DFT results

- ZrSi2O6 (C2/c): r²SCAN calculated energy band gap 5.59 eV